Computed values

Task: estimate the PBEsol on r2SCAN+rVV10 geometries result for a free-standing (011) film of 8 cation layers cut from polar orthorhombic (Pca21) ZrO2 (polar axis c, with 1 × (F⁻ added on the positive face and O replaced by F on the negative face) per 38 Å² cell) (remark: not checked against measurements; the bare film is only metastable).
Answer: energy change relative to the clean slab per surface charge pair added, with HF uptake and H₂O release (negative if favourable) -3.434 eV